Calculated properties

When an O atom (bonded to 4 In; 3.61 Å from the defect) at an O vacancy holding one H (charge -1; as H on metal; the missing O was bonded to 1 In and 2 Ga; nearest metals In at 1.5 Å, Ga at 2.1 Å, Ga at 2.1 Å, In at 3.2 Å and Ga at 3.4 Å) in amorphous In-Ga oxide (In:Ga = 2:1) is calculated with r2SCAN meta-GGA (remark: such values missed their lab check; a learned potential made the glass; the structure isn't a minimum in HSE06; it may ionize in a larger cell; metals trap two of the electrons, and in HSE06 such forms are almost never as stable as charge +1), the ¹⁷O QCC (C_Q) is 1.40 MHz and the η (EFG) is 0.82.
When a C atom (bonded to 1 N at 1.58 Å and 3 Si at 1.90 to 2.04 Å; bonded to the added N; 1.3 Å into the 4H-SiC from the interface at the Si face (0001) of 4H-SiC) at a Si dangling bond (backed by three C) with N in place of the Si (charge 0; 1.1 Å into the 4H-SiC from the interface at the Si face (0001) of 4H-SiC) in a stack of SiO2/4H-SiC (polar faces) is calculated with r²SCAN ΔSCF on HSE06 geometries (remark: atoms' shifts narrowly missed their lab check; one small model of the interface), the C 1s core-level shift relative to the mean binding energy inside defect-free 4H-SiC is 1.48 eV.
When the etch step (*O)3Si(OH) + H2O(g) → (*O)2Si(OH)2 + *OH (H2O breaking the Si-O back bond) on α-quartz SiO2(10-10) with 7.6 vicinal silanols per nm² (1.31 nm² cell) is calculated with r²SCAN+rVV10 (remark: charges from the smooth valence density), the Σq_Bader (gas-derived atoms, TS) is -0.07 e and the Σq_Bader (gas-derived atoms, products adsorbed) is -0.11 e.
We ran ωB97M-V/SMD//B3LYP-D4 on the solution-phase reaction SiF3(SbH2) + H2O2 → SiF3(OSbH2) + H2O (solvent: water) (undissociated molecules at 1 mol/L in pure water, no explicit solvent) (remark: checked against only a few measurements) and found that its Δ_rG(25 °C) is -432.7 kJ mol⁻¹ and its electronic energy difference ΔE_el (products minus reactants) is -448.2 kJ mol⁻¹.
When an O atom (bonded to 1 H at 0.96 Å, 1 Ga at 2.07 Å, 1 In at 2.21 Å and 1 Zn at 2.29 Å; bonded to the added H; 0.9 Å into the amorphous InGaZnO4 from the interface) at an O vacancy with added H (charge +3; 0.4 Å into the amorphous InGaZnO4 from the interface) in a stack of non-crystalline Al2O3 layer over a non-crystalline InGaZnO4 underlayer is calculated with PBEsol ΔSCF on HSE06 geometries (remark: atoms' shifts narrowly missed their lab check; one small model of the interface; includes a wider rearrangement of the stack; an unsure alignment; atoms move off their sites; the passivant doesn't stay bonded at the defect), the change in the same atom's O 1s binding energy on introducing the defect is 2.38 eV, the O 1s core-level shift in the initial-state approximation, with respect to the same atom in the absence of the defect is 1.71 eV and the final-state (screening) contribution to the O 1s binding energy shift relative to the same atom in the defect-free structure is 0.67 eV.
We ran RPBE on r²SCAN geometries on antimony diffusing by the vacancy mechanism in WC (tungsten carbide) (P-6m2) (on C's site, paired with a vacancy of C) (remark: not checked against measurements; activation energies built on it missed their lab check) and found that its migration barrier within the (001) plane is 3.89 eV, its upper limit on the migration energy for diffusion in all three dimensions is 5.39 eV and its maximum saddle-point energy of the dopant-moving jumps, with the lowest dopant–vacancy pair as zero is 3.89 eV.
When gaseous GaHF2 (name: difluorohydridogallium) is calculated with G0W0@ωB97X-D3(BJ)//ωB97X-D3(BJ) (remark: not checked against measurements), the electron binding energy of occupied level 2, numbered downward from the highest with degenerate levels taken together is 14.4 eV, the electron binding energy of occupied level 3, numbered downward from the highest with degenerate levels taken together is 15.0 eV, the electron binding energy of occupied level 4, numbered downward from the highest with degenerate levels taken together is 15.3 eV, the electron binding energy of occupied level 5, numbered downward from the highest with degenerate levels taken together is 15.4 eV, the electron binding energy of occupied level 6, numbered downward from the highest with degenerate levels taken together is 17.5 eV and the electron binding energy of occupied level 7, numbered downward from the highest with degenerate levels taken together is 28.2 eV.
We ran r2SCAN meta-GGA on Ti-doped InP (F-43m, 6.1×10²⁰ cm⁻³, 3.12% of In sites substituted) (periodic array of neutral dopants, at the undoped r2SCAN+rVV10 lattice, site symmetry -42m, no spin-orbit coupling) (remark: not checked against measurements; another form is close in energy, and other methods may prefer it; one dopant per cell can't show mixed charge states) and found that its free carriers per dopant in the host bands is 0.00.
When diffusion of Rh along the (10-11)[1-210] symmetric tilt GB in hcp Ru is calculated with RPBE (remark: the same calculation in r2SCAN missed its lab check), the substitutional Rh energy relative to the most stable Rh site there is 0.00 eV and the energy difference between the substitutional Rh–vacancy pair on Ru sites and the most stable state of Rh there is 1.75 eV.
When a C atom (bonded to 3 H and C; one of 6 alike) of intact adsorbed W(NtBu)2(NMe2)2 on a-Al2O3 functionalized with OH at 7.2 groups/nm² (coverage 0.45 per nm²) is calculated with PBEsol ΔSCF on r²SCAN+rVV10 geometries (remark: its lab check passed, but had no case like this; one small patch, and a learned potential made the glass; the surface is metastable, as it has a lower form; at best metastable, as a reacted form is lower), the BE(C 1s) relative to E_vac of the surface prior to adsorption (single-line experimental calibration) is 289.92 eV.
We ran RPBE on r²SCAN geometries on Ru migration by the vacancy mechanism in Ni2Al3 (P-3m1) (on Al's site, paired with a vacancy of Al) (remark: not checked against measurements; activation energies built on it missed their lab check) and found that its migration barrier within the (001) plane is 1.33 eV, its upper limit on the migration energy for diffusion in all three dimensions is 1.47 eV and its maximum saddle-point energy of the dopant-moving jumps, with the lowest dopant–vacancy pair as zero is 1.35 eV.
When CH3CHCH* dissociation to CH2CHCH* and H* on NiSi(010) with mixed Ni/Si termination (indexed with b < a < c) is calculated with optB88-vdW//rev-vdW-DF2 (remark: the same calculation in rev-vdW-DF2 missed its lab check), the reaction barrier measured from the adsorbed reactant is 0.96 eV.
We ran HSE06 hybrid DFT on interstitial H in amorphous In-Mg oxide (In:Mg = 5:1) (145-atom sample no. 5, Fermi level at the conduction band minimum, against ½H2) (remark: a learned potential made the glass; not checked against measurements) and found that its formation energy of the most favorable site in the +1 charge state is -1.45 eV, its minimum formation energy across sites in the -1 charge state, excluding non-hydride configurations at -1 is 1.09 eV and its ΔE_f of OH adjacent to two trapped electrons at its lowest-energy site (q = -1) is 0.65 eV.
We ran LDA on r²SCAN+rVV10 geometries on a free-standing (001) film of 6 cation layers cut from monoclinic (P21/c) ZrO2 (2×1 cell, bare, doped with 1 Zn for Zr and 1 O vacancy per 54 Å² cell, dopants in the second cation layer) (remark: the same calculation in r2SCAN+rVV10 missed its lab check; the doped film is only metastable with the dopants in the middle) and found that its Zn dopant segregation energy from the center of the film (negative favors segregation) is -0.548 eV per Zn.
We ran rev-vdW-DF2 on the decomposition of HCl* to Cl* and H* on the (011) surface of IrSi indexed with b < a < c, Si-terminated and precovered with 10.2 P per nm² (1.57 nm² cell) (remark: not checked against measurements; the surface itself rearranges; the layer rearranges into a higher form than its reference, and a lower one may exist; an adsorbed state may be short-lived) and found that its ΔE_rxn (species adsorbed separately) is -0.23 eV.
We ran r2SCAN meta-GGA on Na migration by the vacancy mechanism in NbSi2 (P6222) (on Si's site, paired with a vacancy of Si) (remark: this method missed its lab check) and found that its Q at fixed vacancy concentration is 0.76 eV.
We ran HSE06 hybrid DFT on copper incorporated on the yttrium sublattice in cubic Y2O3 (Ia-3) (on the Y site with 6 O neighbours at a mean 2.28 Å, net spin 2 μB at charge 0 and 1 μB at charge -1, in a metastable form at charge 0) (remark: such values missed their lab check) and found that its spectral width of the emission at T = 0 K (e⁻ capture, initial q = 0) is 0.54 eV.
When the band of the symmetric Mo-F stretch of F bonded to three Mo (one mode per cell) at the reacting site before the step WF5* → WF4* + F* (earlier: WF6 dissociates at its bond to F) on uncovered (110) face of molybdenum (1.1 nm² cell) is calculated with rev-vdW-DF2 (remark: such values missed their lab check in r2SCAN+rVV10), the band position (harmonic approximation) is 396 cm⁻¹.
We ran ωB97X-D3(BJ) on the gas-phase ligand exchange NbI5 + SiH2Cl2 → NbHI4 + SiHCl2I and found that its Nb–H internuclear separation for the new bond in the first-listed product is 1.69 angstrom, its Mayer bond order (MBO) of the newly formed Nb–H bond in the first product is 0.92, its Hirshfeld partial charge on the Nb atom of the first product is 0.45 e, its Si-I bond length in the second product (bond formed by the reaction) is 2.40 angstrom, its BO_Mayer(Si–I) of the new bond in product 2 is 1.21 and its Hirshfeld atomic charge of Si in the second reaction product is 0.30 e.
We ran r²SCAN-D4//ωB97X-D3(BJ) on MoH(O)2Cl + H2 → MoH2(O)2 + HCl (gas-phase protonolysis) (remark: the same calculation in ωB97M-V missed its lab check on transition metals' reaction enthalpies) and found that its reaction enthalpy ΔH_r (298 K) is 151.3 kJ mol⁻¹.
We ran r²SCAN with half a core hole on an O atom (neighbours Ga at 1.99 Å (which has 5 O), In at 2.06 Å (4 O), In at 2.07 Å (5 O); 3.16 Å from the defect) at an O vacancy (charge 0; the missing O was bonded to 2 In, 1 Ga and 1 Zn; nearest metals Zn at 1.8 Å, In at 1.9 Å, In at 2.7 Å, Ga at 3.3 Å and Ga at 3.5 Å) in InGaZnO4 (amorphous, quench rate = 270 K/ps) (1 eV broadening, energy scale calibrated to ZnO's measured peak) (remark: not checked against measurements; a learned potential made the glass; includes a lasting rearrangement of the glass) and found that its maximum cross-section σ_max of the 1st of 3 O K-edge absorption peaks is 1.01 Mb, its X-ray absorption cross-section σ at the 2nd of 3 O K-edge peaks is 0.89 Mb and its O K-edge NEXAFS cross section at the 3rd of 3 maxima is 0.77 Mb.
We ran HSE06 on r²SCAN geometries on a Zn atom (bonded to 4 O; 3.47 Å from the defect) at interstitial H (charge +1; as a hydroxyl; nearest metals Zn at 2.4 Å, Zn at 2.5 Å, Ga at 2.6 Å, Zn at 2.7 Å and Ga at 3.4 Å) in amorphous Ga-Zn oxide (Ga:Zn = 1:2) (remark: such values missed their lab check; a learned potential made the glass; includes a lasting rearrangement of the glass) and found that its ⁶⁷Zn NMR quadrupolar coupling parameter C_Q is 18.9 MHz.
When pristine m-WO3(001) after substitution of S for 5.5 O/nm² (1.08 nm² cell) is calculated with HSE06//r²SCAN+rVV10, the surface-modification-induced change in vacuum level relative to the electrostatic potential at the slab center is -0.85 eV.
When the etch step (*Ge)GeCl3 + HCl(g) → *GeH + GeCl4(g) (HCl breaking the last Ge-Ge back bond; once the site has reacted with 2 Cl2) on (100) surface of Si0.5Ge0.5 in the 2×1 reconstruction with one Cl at each end of every dimer (at the Ge that starts bonded to Cl at 2.17, Cl at 2.17, Cl at 2.18 and Ge at 2.57 Å, whose 2.57 Å bond breaks, 1.22 nm² cell) is calculated with rev-vdW-DF2//r²SCAN+rVV10 (remark: not checked against measurements; includes the strain of a crowded layer; one random arrangement of the alloy), the binding energy of the reactant to the surface (negative if bound) is -0.20 eV.